Sn3Te2I2 (C2/m) / r2SCAN+rVV10 / mean distance from the Te site to its 5 nearest neighbours: 3.115 Å